Simulation summary

r²SCAN run on Al4YMg(10-10) surface (space group P-3m1, #164), 9.5 Å film finished: specific surface energy = 1.06 J/m^2
GGA-PBEsol run on Sn2AuPd8(001) surface (space group C2/m, #12), 12.1 Å film finished: specific surface energy = 1.51 J/m^2
GGA-PBEsol run on Sr4PbSe5 (space group I4/m), (100) surface, 19.6 Å film finished: specific surface energy = 0.49 J/m^2
GGA-PBEsol run on SnPd5(100) surface (space group C2/m, #12), 16.5 Å film finished: specific surface energy = 1.78 J/m^2
GGA-PBEsol run on ZrNi2In5 (space group I4/mmm), (100) surface, 8.6 Å film finished: specific surface energy = 1.16 J/m^2
MACE-MPA-0 (machine-learned potential) run on PdAu4Ag4 (space group I4/mmm), (110) surface, 12.2 Å film finished: specific surface energy = 0.87 J/m^2
BEEF-vdW run on W5Ir4Ni (space group P4/mmm), (110) surface, 7.7 Å film (remark: doubtful: it includes the strain energy of another functional's geometry) finished: specific surface energy = 3.38 J/m^2
PET-OMat-S (machine-learned potential) run on Heusler InPd2Ti(110) surface, 9.0 Å film finished: specific surface energy = 1.18 J/m^2
r²SCAN run on Sn6CuAu5(10-10) surface (space group P-31m, #162), 6.4 Å film finished: specific surface energy = 0.72 J/m^2
HSE run on Ag2TlAsS4 (space group I222), (010) surface, 16.9 Å film (remark: doubtful) finished: specific surface energy = 0.13 J/m^2
r²SCAN run on In2SbSe (space group P4/mmm), (110) surface, 5.9 Å film finished: specific surface energy = 0.23 J/m^2
HSE run on CdMgSSe(11-20) surface (space group P3m1, #156), 6.3 Å film finished: specific surface energy = 0.44 J/m^2
PBEsol+SOC run on Au2Ho(001) surface (space group I4/mmm, #139), 4.5 Å film finished: specific surface energy = 1.20 J/m^2
r²SCAN run on β-platinum(IV) oxide(110) surface, 15.9 Å film finished: specific surface energy = 1.49 J/m^2
HSEsol run on GaInSSe(100) surface (space group Pmn2_1, #31), 11.7 Å film (remark: doubtful: it includes the strain energy of another functional's geometry) finished: specific surface energy = 0.57 J/m^2
r²SCAN run on AlZnAg2Y4(10-10) surface (space group R-3m, #166), 5.8 Å film finished: specific surface energy = 1.23 J/m^2
GGA-PBEsol run on CsTlCu2Cl4 (space group I222), (100) surface, 11.1 Å film finished: specific surface energy = 0.08 J/m^2
rMS-RPBEl run on AlZn2Ca4(10-11) surface (space group R-3m, #166), 8.7 Å film (remark: doubtful: it includes the strain energy of another functional's geometry) finished: specific surface energy = 0.45 J/m^2
SCAN+rVV10 run on Mg3S2Se(010) surface (space group Cc, #9), 6.1 Å film finished: specific surface energy = 0.72 J/m^2
MACE-MPA-0 (machine-learned potential) run on CuTa2O6 (space group P-1), (100) surface, 10.9 Å film (remark: not the ground state) finished: specific surface energy = 0.71 J/m^2
LDA run on CoLaC(010) surface (space group P2_1/c, #14), 6.2 Å film (remark: doubtful: it includes the strain energy of another functional's geometry) finished: specific surface energy = 1.59 J/m^2
GGA-PBEsol run on Al2Fe2La2C(010) surface (space group C2/m, #12), 10.5 Å film finished: specific surface energy = 1.72 J/m^2
GGA-PBEsol run on Bi3InTe4(100) surface (space group I4/mmm, #139), 12.8 Å film finished: specific surface energy = 0.25 J/m^2
HSE run on Ni5V(110) surface (space group C2/m, #12), 6.3 Å film (remark: doubtful: it includes the strain energy of another functional's geometry) finished: specific surface energy = 2.60 J/m^2
PET-OMAD-S (machine-learned potential) run on SrBa3(001) surface (space group Cmcm, #63), 6.8 Å film finished: specific surface energy = 0.23 J/m^2
PET-OMat-S (machine-learned potential) run on In5Ti2(100) surface (space group P4/mbm, #127), 5.0 Å film finished: specific surface energy = 1.03 J/m^2
MACE-MPA-0 (machine-learned potential) run on HfY2O5(001) surface (space group Cmcm, #63), 16.1 Å film finished: specific surface energy = 1.32 J/m^2
GGA-PBEsol run on ytterbium dodecaboride(001) surface (space group Fm-3m, #225), 11.2 Å film finished: specific surface energy = 3.84 J/m^2
r²SCAN run on Fe2GeSi (space group P4/mmm), (110) surface, 9.9 Å film finished: specific surface energy = 1.42 J/m^2
r2SCAN+rVV10 run on Al5AsSb4 (space group Imm2), (100) surface, 4.3 Å film (remark: doubtful: it includes the strain energy of another functional's geometry) finished: specific surface energy = 0.65 J/m^2
GGA-PBEsol run on GaCuNiRh(110) surface (space group F-43m, #216), 4.1 Å film finished: specific surface energy = 1.94 J/m^2
r²SCAN run on Cu4Ni4Pd(100) surface (space group I4/mmm, #139), 7.6 Å film finished: specific surface energy = 1.93 J/m^2